Calculated properties

Calculations on the reaction ZnF* + H* → Zn* + HF* on Pt(111) with optB88-vdW//rev-vdW-DF2 (remark: the same calculation in rev-vdW-DF2 missed its lab check; the path's real top is probably higher; only an estimate, as no saddle converged; the top lies below the separated reactants or products) yield an activation barrier from reactants adsorbed at infinite separation of 0.57 eV.
Calculations on NH* + O* → OH* + N* on the aluminum-terminated (10$\bar{1}$1) surface of Ni$_{2}$Al$_{3}$ with RPBE//rev-vdW-DF2 (remark: a much lower path may exist) yield an activation barrier from reactants adsorbed at infinite separation of 1.86 eV.
Calculations on the reaction Al(CH3)3I* + MoO2I* → Al(CH3)2I* + MoO2(CH3)I* on Mo(111) with rev-vdW-DF2 (remark: this method missed its lab check; a pose with a barely broken bond is lower; the path may rise further; only an estimate, as no saddle converged) yield an activation barrier from reactants adsorbed at infinite separation of 1.10 eV.
With rev-vdW-DF2, we obtain for the reaction N2H4* + F* → NH2NH* + HF* on Rh(111) precovered with 9.9 F per nm² (1.01 nm² cell) (remark: this method missed its lab check on clean surfaces' barriers) an activation barrier from reactants adsorbed at infinite separation of 0.62 eV.
With optB88-vdW//rev-vdW-DF2, we obtain for MoBr$_{2}$_ads + H_ads → MoBr_ads + HBr_ads on the Si termination of hexagonal MoSi$_{2}$(10$\bar{1}$1) (remark: the same calculation in rev-vdW-DF2 missed its lab check) an activation barrier from reactants adsorbed at infinite separation of 1.27 eV.
With RPBE//rev-vdW-DF2, we obtain for the reaction Ir(EtCp)(chd)* + O* → Ir(cyclo[C(CH2CH2)CHCHCHCH])(chd)* + OH* on Ir(100) (chd: 1,3-cyclohexadiene) (remark: an adsorbed state has a lower form, perhaps behind a barrier) an activation barrier from reactants adsorbed at infinite separation of 1.78 eV.
With optB88-vdW//rev-vdW-DF2, we obtain for the reaction ZrBr4* + AlCl3* → AlBrCl3* + ZrBr3* on Al-terminated D023-ZrAl3(110) (remark: the same calculation in rev-vdW-DF2 missed its lab check; a lower path, on which other bonds change too, may exist; a reactant or product has no intact minimum) an activation barrier from reactants adsorbed at infinite separation of 2.25 eV.
Calculations on the surface reaction Al(CH3)2ClF(ads) + RuF4(ads) → Ru(CH3)F4(ads) + Al(CH3)ClF(ads) on Al/Ru-terminated RuAl(110) with RPBE//rev-vdW-DF2 (remark: an adsorbate has partly split; only an estimate, as no saddle converged; further bonds break past the saddle) yield an activation barrier from reactants adsorbed at infinite separation of 0.84 eV.